Simulation summary

C3 In2 N6 in C2/m (cell parameters taken from Y2C3N6) was studied in r²SCAN, where its frequency of the lowest Γ-point optical mode (negative values denote imaginary frequencies) equals -153.2 cm^-1.
alpha-WC was studied in HSE12+SOC, where its frequency of the lowest Γ-point optical mode (negative values denote imaginary frequencies) equals 596.5 cm^-1.
Experiment gives unstrained KNbO3 (Amm2) an electronic permittivity of 4.5 (single crystal, at 1060 nm, square of refractive index at 1.06 um) and a refractive index of 2.3. orthorhombic KNbO3 (under biaxial strain of +0.8% in the (010) plane) was studied in r2SCAN+D3(BJ)-ATM, where its frequency of the lowest Γ-point optical mode (negative values denote imaginary frequencies) equals -130.5 cm^-1, its average electronic part of the relative permittivity equals 4.935 and its n_avg (long-wavelength limit, mean over directions) equals 2.221.
B2 Ba1 Ca1 O6 Sr1 in Cm was studied in r2SCAN+D3(BJ), where its frequency of the lowest Γ-point optical mode (negative values denote imaginary frequencies) equals 93.16 cm^-1, its average electronic part of the relative permittivity equals 3.143 and its n_avg (long-wavelength limit, mean over directions) equals 1.773.